Task: estimate the PBEsol ΔSCF on r2SCAN+rVV10 geometries result for a surface Ni atom (bonded to 3 Si, and to N of the adsorbate; 0.2 Å above the adsorbate-free surface's top heavy atom) beside reacted NF3 (split into N (on Ni and Si) and 3 × F (on Si)) on bare NiSi(010), in the setting Pnma, whose b is the shortest axis (coverage 0.89 per nm²) (remark: its lab check passed, but had no case like this; the thin slab distorts; the surface is metastable, as it has a lower form; other products may be lower).
Answer: Ni 2p3/2 chemical shift referenced to the substrate's own Ni 2p3/2 line -1.09 eV